1. clean (010)-oriented NiSi surface (Pnma convention, b shorter than a and c), surface Si atom (bonded to 4 Ni and Si, and to N of the adsorbate; 0.1 Å above the adsorbate-free surface's top heavy atom) beside intact adsorbed SiH3(NEt2), adsorption density 0.89 nm⁻²: r2SCAN on r2SCAN+rVV10 geometries (remark: the thin slab distorts; the surface is metastable, as it has a lower form) atoms-in-molecules (AIM) charge on Si in the ground state 0.78 e, Bader charge on core-ionised Si, counting the hole's positive charge 0.03 e
2. polar orthorhombic HfO₂ (space group 29) with cation-site Sc at 12.5% and compensating O vacancies on 3.12% of the O sublattice, polar-phase (111) in-plane lattice, ε_∥ = -2%, this phase in its lowest-energy epitaxial orientation, single quasirandom Hf₂₈Sc₄O₆₂ supercell: HSE06 on r2SCAN+rVV10 geometries (remark: not checked against measurements) relative energy with respect to the ferroelectric Pca2_1 film -1.1 meV per formula unit